Calculated properties

With harmonic transition-state theory on optB88-vdW//rev-vdW-DF2, we obtain for the splitting of surface-bound HCHO into surface-bound CH2 and O on the ruthenium (0001) surface already carrying 1.9 ethylcyclopentadienyl ligands per square nanometer (lateral cell area: 1.59 nm²) (remark: the same calculation in rev-vdW-DF2 missed its lab check on clean surfaces' barriers) a log10 of the forward rate constant in s⁻¹ (200 °C) of 3.6 and a log10 of the forward rate constant in s⁻¹ (300 °C) of 5.4.
With PBE0-D3(BJ)//ωB97X-D3(BJ), we obtain for the bimolecular gas-phase insertion step GeH2 + InCl3 → In(GeH2Cl)Cl2 a reaction enthalpy at 298 K of -199.5 kJ/mol.
Calculations on a suspended 6-cation-layer-thick TiO2 membrane cut parallel to the (101) plane of anatase (I41/amd) (2×1 surface cell, unpassivated surfaces, 2 In_Ti and 1 V_O per 39 Å² supercell, dopants in the first (outermost) cation layer) with r2SCAN+rVV10 (remark: not checked against measurements; the k-mesh can miss a band edge) yield an ionisation energy (face near the dopants) of 7.07 eV, an ionisation energy (far face) of 7.67 eV, an electron affinity (face near the dopants) of 4.45 eV, an electron affinity (far face) of 5.05 eV and a calculated band gap (counting any surface states) of 2.62 eV.
Calculations on aluminum on the gallium sublattice at the As-core 30° Shockley partial dislocation in gallium arsenide (space group F-43m) (Burgers vector 1/6⟨112⟩, line along ⟨110⟩, glide plane (111), core structure: glide set, with its core atoms paired along the line, one defect per 16.0 Å of line) with HSE06 on r2SCAN geometries (remark: the same calculation in r2SCAN missed its lab check in Si) yield a binding energy to the dislocation (positive if they attract, Fermi level 0.12 eV above the valence band) of 0.01 eV and a binding energy to the dislocation (positive if they attract, Fermi level 0.93 eV above the valence band) of 0.04 eV.
With rev-vdW-DF2, we obtain for the splitting of surface-bound SiH2I2 into adsorbed SiHI2 and one hydrogen adatom on the silicon-terminated (111) face of CoSi2 precovered with 9.0 chlorine atoms per square nanometer (lateral cell area: 1.12 nm²) (remark: this method missed its lab check on clean surfaces' barriers; the surface itself rearranges; the layer rearranges into a higher form than its reference, and a lower one may exist; may include a further rebuilding of the surface) an activation barrier from the adsorbed reactant of 2.11 eV, a reverse activation barrier from the separately adsorbed products of 1.00 eV and an energy of the transition state relative to the gas-phase reactant of 1.73 eV.
With ωB97M-V/SMD//B3LYP-D4, we obtain for the cleavage of the Ge–Ge bond in the Ge cluster model Ge(GeH3)(OH)F-GeH3 by aqueous HF2⁻ (3 extra explicit H2O, [etchant] = 1 M, associative pathway) (remark: this method missed its lab check; ωB97M-V's barriers for Ge and SiGe are far above those from measured etch rates) a gas-phase electronic part of the Gibbs energy barrier at 25 °C of -7.4 kJ/mol, a continuum solvation part of the Gibbs energy barrier at 25 °C of 75.2 kJ/mol, a zero-point part of the Gibbs energy barrier at 25 °C of -0.7 kJ/mol, a thermal enthalpy part of the Gibbs energy barrier at 25 °C of -2.0 kJ/mol and an entropic (-TΔS) part of the Gibbs energy barrier at 25 °C of 59.6 kJ/mol.
Calculations on the gas-phase dissociative electron attachment e⁻ + W(O)Et4 → W(O)Et3 + C2H5⁻ with B2GP-PLYP-D3(BJ)//ωB97X-D3(BJ) (remark: not checked against measurements) yield a thermochemical threshold energy at 0 K of 2.26 eV.
With r2SCAN, we obtain for the V_O+H complex in a-SnZnO with Sn:Zn = 1:2 (q = 0, d(H–Zn) = 1.67, 1.69, 2.00 Å, shortest d(H–O) = 2.45 Å) (remark: a learned potential made the glass) a Bader charge of H of -0.43 e.